Computed values

PET-OMat-S (machine-learned potential) run on Pd-Pt-Pb compound PdPt₂Pb₂ (R3̄m, no. 166) finished: lowest optical-branch frequency at the BZ center (negative for an imaginary mode) = 69.81 1/cm
r²SCAN run on InO₂Sb (R3̄m, no. 166) finished: lowest optical-branch frequency at the BZ center (negative for an imaginary mode) = 74.27 1/cm
RS-DDH run on rhombohedral aluminum carbide, +3% strain applied along the [112̄0] axis finished: calculated min. direct gap = 2.797 eV
r²SCAN run on LiAgCl2 (I-42d) (remark: without LO-TO splitting) finished: highest phonon wavenumber at q = 0 (without LO–TO splitting) = 357 1/cm